First-principles data

Within r²SCAN, an In atom (with a share of the trapped electrons; neighbours O at 2.14, 2.18, 2.19 and 2.24 Å; nearest metal In at 3.04 Å; 4.88 Å from the defect) at interstitial H (charge -1; as a hydroxyl; nearest metals In at 2.3 Å, In at 2.7 Å, In at 2.7 Å, In at 2.8 Å and In at 3.1 Å) in glassy In2O3 (remark: such values missed their lab check, which had only other elements; a learned potential made the glass; it may ionize in a larger cell; metals trap two of the electrons, and in HSE06 such forms are almost never as stable as charge +1; includes a lasting rearrangement of the glass) is found to have a ¹¹⁵In quadrupolar coupling constant C_Q of 148 MHz and an electric field gradient asymmetry parameter of 0.47.
Within r²SCAN, Ca on Ga's site near the interface of Al2O3 on GaN(0001) (3.3 Å into the GaN from interface 1, the Ga face, (0001), of GaN against Al2O3) (remark: one site in one model; shallow levels aren't counted) is found to have a charge state with minimum formation energy at the GaN VBM of 1 e and a q (E_F at GaN CBM) of -1 e.